Calculated properties

DFT-r2SCAN predicts that BaRh12Si6 [R-3m] has a minimum Rh–Si interatomic distance of 2.36 Å and a minimum Ba–Rh interatomic distance of 3.44 Å.
DFT-r2SCAN predicts that Co14NiPd [Amm2] has a plasma energy of 6.27 eV, an rms band velocity at the Fermi level of 4.44 ×10⁵ m/s, a figure of merit ρ_0λ of 8.20 ×10⁻¹⁶ Ω m², a lowest free-carrier plasma energy of 6.22 eV, a maximum plasma frequency of 6.33 eV and an electrical resistivity times electron mean free path (ρ·λ) for transport along the best axis of 6.89 ×10⁻¹⁶ Ω m².
r²SCAN+rVV10 gives Na2ZrI6 [R-3] a size of the Zr NMR quadrupolar coupling C_Q of 3.28 MHz, a highest nuclear quadrupole resonance frequency of zirconium of 0.984 MHz, a main component V_zz of the EFG tensor at I of 20.3 ×10²¹ V/m², an EFG asymmetry (I) of 0.03, a size of the I NMR quadrupolar coupling C_Q of 338 MHz and a highest nuclear quadrupole resonance frequency of iodine of 101 MHz.
r²SCAN + SOC predicts that Rb3Nb6SBr17 [C2/c] has a band gap E_g including spin-orbit coupling (r2SCAN) of 0.54 eV.